First-principles data

A nanosheet of vanadium oxydifluoride (space group #44) (layer count 3) was studied in rev-vdW-DF2, where its cleaving energy equals 0.24 J m-2.

Within r2SCAN+D3(BJ), a sheet of Sn4TeS7 (space group P3m1) (1 layer) is found to have a cleaving energy of 0.28 J m-2.

A nanosheet of cadmium iodide (space group #164) (layer count 4) was studied in rVV10, where its cleaving energy equals 0.29 J m-2.

A sheet of InGaSeTe (space group P63mc) (1 layer) was studied in r2SCAN+rVV10, where its cleaving energy equals 0.25 J m-2.